DFT results

| formula | symmetry | functional | result |
|---|---|---|---|
| K3BrF6 | P21/c | r2SCAN | m* of holes at 2° from the a-axis 20 m0 |
| CsRbCaBr4 | I4mm, tetragonal | r2SCAN+rVV10 | basal-plane hole effective mass 6.0 m0; effective hole mass along the crystallographic c axis 2.6 m0 |
| VSbO4 | P21/c | r2SCAN | effective hole mass along the crystallographic c axis 2.6 m0; mh* (∥ b) 2.8 m0 |
| BaTiPoO6 | P-31c, trigonal | r2SCAN | basal-plane hole effective mass 6.2 m0; effective hole mass along the crystallographic c axis 5.0 m0 |
| RbAgI2 | Cmcm, orthorhombic | r2SCAN+rVV10 | effective hole mass along the crystallographic c axis 0.43 m0; effective hole mass parallel to a 4.3 m0 |
| gamma-S | - | r2SCAN+rVV10 | hole effective mass mh* at 9° from [001] 0.81 m0; hole effective mass at 9° from the normal to the bc plane 5.6 m0 |
| Th2N2Po | I4/mmm, tetragonal | r2SCAN | basal-plane hole effective mass 0.32 m0; effective hole mass along the crystallographic c axis 1.0 m0 |
| HfH2S | R3m, rhombohedral | r2SCAN | basal-plane hole effective mass 0.17 m0; effective hole mass along the crystallographic c axis 4.1 m0 |
| Ca3Ce2HfN6 | C2/m, monoclinic | r2SCAN | mh* (∥ b) 1.2 m0; m* of holes at 2° from the a-axis 1.2 m0; effective hole mass along a direction tilted 2° from the normal to the a–b plane 2.6 m0 |
| C16H20Co3N14O12 | P-1, triclinic | r2SCAN+rVV10 | effective hole mass along the crystallographic c axis 6.2 m0 |
| FeGeF4 | Pmn2_1, orthorhombic | r2SCAN+U | mh* (∥ b) 24 m0; effective hole mass along the crystallographic c axis 25 m0 |
| La2TiNbN5 | Cmc2_1, orthorhombic | r2SCAN | mh* (∥ b) 0.47 m0; effective hole mass parallel to a 1.8 m0; effective hole mass along the crystallographic c axis 3.0 m0 |
| RbYGeSe3 | P2_1/m, monoclinic | r2SCAN+rVV10 | mh* (∥ b) 0.43 m0; mh* along [101] 1.1 m0; mh* at 14° from [10−1] 48 m0 |
| V4O3F9 | P1, triclinic | r2SCAN+U | hole effective mass at 15° from the b axis 2.8 m0; hole effective mass at 16° from the normal to the bc plane 3.6 m0 |
| SiS | Cmc2_1, orthorhombic | r2SCAN+rVV10 | effective hole mass along the crystallographic c axis 0.19 m0; mh* (∥ b) 0.94 m0; effective hole mass parallel to a 3.6 m0 |
| Cs3B3O4(OH)4·2H2O | Cmc2_1, orthorhombic | r2SCAN | effective hole mass along the crystallographic c axis 3.0 m0; effective hole mass parallel to a 14 m0; mh* (∥ b) 20 m0 |
| C5H7NO | P2_1/c, monoclinic | r2SCAN+rVV10 | effective hole mass along a direction tilted 19° from the normal to the a–b plane 2.6 m0; m* of holes at 19° from the a-axis 5.5 m0; mh* (∥ b) 16 m0 |
| YAuSe2 | Ima2, orthorhombic | r2SCAN | effective hole mass along the crystallographic c axis 0.17 m0; effective hole mass parallel to a 1.2 m0; mh* (∥ b) 2.7 m0 |
| RbLa2C6O6N6Cl | P63/m | r2SCAN | basal-plane hole effective mass 5.1 m0; effective hole mass along the crystallographic c axis 9.1 m0 |
| NpHBr2 | P6_3/mmc, hexagonal | r2SCAN+rVV10 | basal-plane hole effective mass 11 m0 |
| SrTeO4 | Pbcn, orthorhombic | r2SCAN | effective hole mass parallel to a 1.8 m0; effective hole mass along the crystallographic c axis 4.5 m0; mh* (∥ b) 21 m0 |
| RaMn2F6 | P-31m, trigonal | r2SCAN+U | basal-plane hole effective mass 8.8 m0 |
| Mg2(PO4)(OH)·3H2O | P2_1/c, monoclinic | r2SCAN | hole effective mass mh* at 20° from [001] 7.9 m0; hole effective mass at 20° from the normal to the bc plane 14 m0; mh* (∥ b) 22 m0 |
| Ba3(UO2)2(As2O7)(AsO4)2 | C2/c, monoclinic | r2SCAN | mh* at 10° from [10−1] 9.4 m0; mh* (∥ b) 36 m0; mh* at 26° from [101] 41 m0 |
| Rb4AuI2Cl | P2/m, monoclinic | r2SCAN+rVV10 | mh* (∥ b) 2.7 m0; effective hole mass parallel to a 4.0 m0; mh* (⊥ ab plane) 16 m0 |
| Li4AlCr3O8 | P-1, triclinic | r2SCAN+U | m* of holes at 5° from the a-axis 3.4 m0; effective mass of holes at 12° to the ac-plane normal 41 m0 |
| TlRuF6 | R-3m, rhombohedral | r2SCAN | basal-plane hole effective mass 2.6 m0; effective hole mass along the crystallographic c axis 1.6 m0 |
| SrCuScS3 | C2/m, monoclinic | r2SCAN | mh* (∥ b) 0.39 m0; hole effective mass mh* at 3° from [001] 1.2 m0; hole effective mass at 3° from the normal to the bc plane 9.0 m0 |
| Pb2O3 | R-3c, rhombohedral | r2SCAN | basal-plane hole effective mass 2.1 m0; effective hole mass along the crystallographic c axis 1.1 m0 |
| Sr2SnSe4 | P2_1/c, monoclinic | r2SCAN+rVV10 | effective hole mass along a direction tilted 10° from the normal to the a–b plane 1.3 m0; mh* (∥ b) 1.8 m0; m* of holes at 10° from the a-axis 3.5 m0 |
| Li3Cr2PuSe6 | C2/m | r2SCAN | mh* at 7° from [10−1] 1.2 m0; mh* at 9° from [101] 1.9 m0; mh* (∥ b) 4.0 m0 |
| Ca2BiGaO6 | P2_1/c, monoclinic | r2SCAN | m* of holes at 9° from the a-axis 3.0 m0; mh* (∥ b) 3.9 m0; effective hole mass along a direction tilted 9° from the normal to the a–b plane 5.7 m0 |